Computed values

| Crystal | Case | Method | Remark | Distance from the attacked Si to the leaving N [Å] | Distance from the attacked Si to the molecule's S [Å] | Distance from the molecule's S to the transferred H [Å] | Distance from the leaving N to the transferred H [Å] |
|---|---|---|---|---|---|---|---|
| Si40O40N18C10H14 model of amorphous SiOCN with 11 at.% hydrogen | reaction Si-N + H2S → Si-SH + H-N of one molecule with one Si-N bond, at one 1.74 Å bond picked as typical, with the attacked Si bonded to 3 O and 1 N, and the leaving N to 1 H and 2 Si at angles of 107° and 139° to the bond, with the molecule beside it, before it reacts | r²SCAN+rVV10 | the glass is a bond-switching model | 1.74 | 4.20 | 1.34 | 4.48 |